Calculated properties

amorphous Se33Ga30Ge25Te12
functional: r²SCAN with HSE06's shift
remark: a learned potential made the glass
refractive index (1550 nm): 3.439

amorphous Al0.43Ba0.32Si0.25O1.14N0.22
functional: DFT-r2SCAN
remark: a learned potential made the glass
static dielectric constant: 10.2

amorphous Se35Si24As23Ge18
functional: DFT-r2SCAN
remark: a learned potential made the glass
static dielectric constant: 12.4

amorphous Al67Ba33 oxide
functional: r²SCAN+rVV10
remark: a learned potential made the glass
material density: 3.907 g/cm^3
Young modulus: 70.6 GPa
average number of nearest neighbors per cation: 5.05
bond length averaged over all bonds: 2.235 Å
energy of formation: -3.23 eV per atom

amorphous Hf0.59Sc0.41O1.54N0.17
functional: DFT-r2SCAN
remark: a learned potential made the glass
static dielectric constant: 22.8

amorphous Zr57Sc35Sr8 oxide
functional: r²SCAN with HSE06's shift
remark: a learned potential made the glass
theoretical Tauc gap energy ET: 5.17 eV
refractive index (633 nm): 2.116

amorphous Si92N8 at 2.439 g/cm³
functional: r²SCAN+rVV10
remark: a learned potential made the glass
Young modulus: 126 GPa
bond length averaged over all bonds: 2.275 Å
energy of formation: 0.126 eV per atom
pressure (−Tr(σ)/3): 1.7 GPa

amorphous Si57Ge43 oxide
functional: DFT-r2SCAN
remark: a learned potential made the glass
static dielectric constant: 4.47

amorphous Zr0.54Si0.35Hf0.11O2
functional: r²SCAN+rVV10
remark: a learned potential made the glass
material density: 4.852 g/cm^3
Young modulus: 109 GPa
average number of nearest neighbors per cation: 5.58
bond length averaged over all bonds: 2.000 Å
energy of formation: -3.39 eV per atom

amorphous Si0.93Al0.07O0.77N0.8
functional: DFT-r2SCAN
remark: a learned potential made the glass
static dielectric constant: 5.62

amorphous Zn50Hf30Ga20 oxide
functional: r²SCAN+rVV10
remark: a learned potential made the glass
material density: 6.866 g/cm^3
Young modulus: 104 GPa
average number of nearest neighbors per cation: 4.83
bond length averaged over all bonds: 2.007 Å
energy of formation: -2.44 eV per atom

amorphous Hf0.6Ti0.4O2
functional: r²SCAN with HSE06's shift
remark: a learned potential made the glass
theoretical Tauc gap energy ET: 4.30 eV
refractive index (633 nm): 2.201